DFT results

| Crystal | Case | Theory | Remark | Result |
|---|---|---|---|---|
| interstitial H near the interface of Si3N4 on the polar faces of GaN | 2.5 Å into the amorphous Si3N4 from interface 2, the N face, (000-1), of GaN against Si3N4, bonded to 1 N at charge +1, bonded to 1 Si at charge -1 | TASK | one site in one model; one charge is only metastable; the H stays a proton, with its electrons on the stack's own atoms; the same calculation in HSE06 missed its lab check | ε(+1/0) − E_VBM, GaN 3.96 eV |
| an N vacancy near the interface of Al2O3 on GaN(0001) | 1.5 Å into the GaN from interface 1, the Ga face, (0001), of GaN against Al2O3 | HISS | one site in one model; a metastable level in HSE06; the same calculation in HSE06 missed its lab check | ε(0/-1) − E_VBM, GaN 3.24 eV |
| SiO2/GaN(1-100) interface with a nearby oxygen vacancy | 1.4 Å into the amorphous SiO2 from interface 2, at a site bonded to 2 Si | TASK | one site in one model; a metastable level in HSE06; the same calculation in HSE06 missed its lab check | ε(+2/+1) − E_VBM, GaN 1.57 eV; ε(+1/0) − E_VBM, GaN 0.76 eV |
| N vacancy in the interfacial region of pseudomorphic Al0.25Ga0.75N on GaN(0001) | 3.6 Å into the GaN from interface 2, the N face, (000-1), of GaN against Al0.25Ga0.75N, at a site bonded to 4 Ga | HSE06 | one site in one model; this method missed its lab check | ε(+3/+1) − E_VBM, GaN 0.47 eV; energy from the +3/+1 defect transition level up to the GaN CBM 2.74 eV; ε(+3/+1) − E_VBM, Al0.25Ga0.75N 0.65 eV; energy from the +3/+1 defect transition level up to the Al0.25Ga0.75N CBM 3.06 eV; ε(+1/0) − E_VBM, GaN 3.08 eV; energy from the +1/0 defect transition level up to the GaN CBM 0.13 eV |